First-principles data

| Formula | Space group | Case | Functional | Remark | Result |
|---|---|---|---|---|---|
| Ga1 N2 Ni1 Zr4 | P-6m2, hexagonal | under biaxial strain of -1.5% in the (0001) plane | DFT-r2SCAN | - | a 3.213 Å; c lattice constant 13.63 Å; density 7.101 g/cm^3; mean NN distance 2.401 Å; shortest Ni nearest-neighbour distance 2.699 Å; maximum first-shell Ni–neighbour separation r<sub>max</sub> 2.699 Å |
| CaMgHg2Al2 | P-3m1 | - | DFT-PBEsol | - | atomic volume 21.3 A^3/atom |
| Ca3 Ge1 O5 | P-43m, cubic | under biaxial strain of -1.5% in the (001) plane | DFT (LDA) | - | atomic volume 13.7 A^3/atom |
| Ca2 Mn1 O6 Sb1 | C2/m, monoclinic | - | DFT-r2SCAN | not the ground state | atomic volume 11.8 A^3/atom |
| Cd1 Cl6 Cs1 Ga1 | P312, trigonal | - | DFT-r2SCAN | - | B<sub>0</sub> 19 GPa |
| Ge4 S1 Se2 Te1 | P4/mmm, tetragonal | - | AK13 | doubtful: so small a gap may close between the k-points | calculated E<sub>gap</sub> 0.04 eV |
| Al2 Cu3 Pd1 Zr2 | P3m1, trigonal | - | HSEsol | - | atomic volume 15.5 A^3/atom |
| B1 Pd2 | Pnnm, orthorhombic | -1.6% axial strain in the [010] direction | DFT-r2SCAN | - | maximum first-shell B–neighbour separation r<sub>max</sub> 2.130 Å; average strain perpendicular to the loading direction 0.752 % |
| Hf3 S3 Se2 Te1 | Cm, monoclinic | using the Mo<sub>3</sub>S<sub>3</sub>Se<sub>2</sub>Te cell parameters | rev-vdW-DF2 | - | calculated E<sub>gap</sub> 0.00 eV |
| Ba2SrUO6 | R-3 | - | DFT-PBEsol | - | average electronic part of the relative permittivity 4.253; long-wavelength refractive index n<sub>∞</sub> averaged over polarisation directions 2.062; n<sub>e</sub> − n<sub>o</sub> -0.026 |
| CeNi2In | Fm-3m | - | DFT-HSE06 | - | DOS near E<sub>F</sub> (about ±0.2 eV) 0.794 states/eV per atom; average band velocity magnitude at E<sub>F</sub> 4.814 10⁵ m/s |
| Hf2Co3Zn | P-3m1 | - | DFT-r2SCAN | doubtful | spin polarisation in the vicinity of the Fermi level 20.86 % |
| C<sub>14</sub>H<sub>20</sub>CuF<sub>12</sub>N<sub>2</sub>O<sub>2</sub> | P2/c, monoclinic | - | HSE06+D3 | - | calculated E<sub>gap</sub> 3.77 eV |
| Cr1 Ni2 | Pnma, orthorhombic | - | DFT-r2SCAN | - | DOS near E<sub>F</sub> (about ±0.4 eV) 1.159 states/eV per atom; VRH shear modulus G 97.32 GPa; E<sub>VRH</sub> 259.1 GPa; VRH Poisson's ratio 0.331; aggregate compressional wave velocity V<sub>P</sub> 6.606 km/s; transverse elastic wave velocity in the polycrystal 3.320 km/s |
| Mg1 S1 Sc3 | Cmcm, orthorhombic | - | DFT-r2SCAN | - | atomic volume 22.3 A^3/atom |
| Ba1 La5 Se8 | I-4, tetragonal | - | SevenNet-0 (machine-learned potential) | - | C<sub>44</sub> 17.73 GPa; VRH Poisson's ratio 0.344; aggregate compressional wave velocity V<sub>P</sub> 3.763 km/s; transverse elastic wave velocity in the polycrystal 1.833 km/s; Debye temperature from elastic constants 202.0 K |
| C6H18Cr2N12 | R-3 | -0.8% uniaxial strain along [1-100] | rVV10 | doubtful | directional harmonic mean hole mass ⟨1/m<sub>h</sub>*⟩⁻¹ 7.273 m_e |
| Cu2 Ir1 Ni1 | C2/m, monoclinic | under biaxial strain of -1% in the (100) plane | DFT-HSE06 | - | DOS near E<sub>F</sub> (about ±0.2 eV) 0.337 states/eV per atom; average band velocity magnitude at E<sub>F</sub> 6.240 10⁵ m/s; strain energy 3.838 meV atom⁻¹; average in-plane stress (σ<sub>xx</sub> + σ<sub>yy</sub>)/2 (tensile > 0) -5.077 GPa |
| Ag2 Al4 Co1 Ni1 | P4mm, tetragonal | using the Ru<sub>2</sub>CoNiAl<sub>4</sub> cell parameters | PET-OMat-S (machine-learned potential) | - | B<sub>0</sub> 197 GPa |
| Mn1 O8 Zr3 | R-3m, rhombohedral | - | rev-vdW-DF2 | - | atomic volume 10.8 A^3/atom |
| SrCuSe2 | Cmcm | - | DFT-r2SCAN | - | atomic volume 26.3 A^3/atom |
| Ga1 In1 O6 Sc2 | R3, rhombohedral | R3 ordering, 33% unlike pairs | DFT-PBEsol | - | atomic volume 12.2 A^3/atom |
| As4 B3 Bi2 Ga3 | P3m1, trigonal | - | DFT-PBEsol | - | DOS near E<sub>F</sub> (about ±0.4 eV) 0.224 states/eV per atom |
| La3Ni2O6 | I4/mmm | - | DFT (LDA) | - | calculated E<sub>gap</sub> 0.00 eV |
| Cu2 Sb2 Th1 | P-3m1, trigonal | under biaxial strain of +0.75% in the (0001) plane | DFT-PBEsol | - | DOS near E<sub>F</sub> (about ±0.2 eV) 0.174 states/eV per atom; strain energy 1.471 meV atom⁻¹; average in-plane stress (σ<sub>xx</sub> + σ<sub>yy</sub>)/2 (tensile > 0) 1.427 GPa |
| Ni1 S4 Y5 | I4/m, tetragonal | - | MACE-MPA-0 (machine-learned potential) | - | C<sub>44</sub> 35.15 GPa; VRH Poisson's ratio 0.256; aggregate compressional wave velocity V<sub>P</sub> 5.343 km/s; transverse elastic wave velocity in the polycrystal 3.062 km/s; Debye temperature from elastic constants 363.1 K |
| Mo2 Se3 Te5 W2 | Cm, monoclinic | external pressure of 8 GPa | r2SCAN+rVV10 | - | atomic volume 21.0 A^3/atom |
| Pt2ZnGe2 | P-3m1 | at 8 GPa | r2SCAN+D3(BJ) | - | atomic volume 15.7 A^3/atom |
| Ge3 Ir1 Ni5 | Amm2, orthorhombic | - | DFT-HSE06 | - | calculated E<sub>gap</sub> 0.00 eV |
| Cl3 H4 N1 Pb1 | R3, rhombohedral | - | DSH | - | calculated smallest valence-to-conduction band gap at the same k-point 4.897 eV |
| Cr1 Mo3 V8 | C2/m, monoclinic | - | DFT-r2SCAN | - | a 8.741 Å; lattice parameter b 6.038 Å; c lattice constant 6.579 Å; density 7.573 g/cm^3; mean NN distance 2.540 Å; β (conventional cell) 109.3 degrees |
| Mo1 Nb1 Pt1 Ru1 | F-43m, cubic | - | PET-OMat-S (machine-learned potential) | - | minimum optical phonon frequency ω<sub>min</sub> at the Γ point (imaginary modes negative) 101.9 cm⁻¹ |